Calculated properties

* BaSrMg2 (space group Fm-3m): r2SCAN heat of formation 0.0 eV per atom
* Cu3Ni3Te8 (space group R-3m): r2SCAN heat of formation -0.1 eV per atom
* Hf2Pd9Zn (space group P4/mmm): r2SCAN heat of formation -0.7 eV per atom
* Li5Fe2(CO3)2(PO4)2 (space group P1): r2SCAN+U heat of formation -2.2 eV per atom